| crystal | case | theory | remark | Bader charge of Hf (ground state) [e] | Bader charge of Hf (with the core hole, counting its charge) [e] |
|---|---|---|---|---|---|
| fluorinated m-HfO$_2$(001) with 7.6 bridging F/nm² | surface Hf atom (bonded to 4 O and 2 F, and to F of the adsorbate; 1.1 Å below the adsorbate-free surface's top heavy atom) beside intact adsorbed hexafluoroacetylacetone (enol), coverage = 0.95/nm2 | r²SCAN on r²SCAN+rVV10 geometries | one of several forms of this termination; the surface is metastable, as it has a lower form; at best metastable, as a reacted form is lower | 2.69 | 2.85 |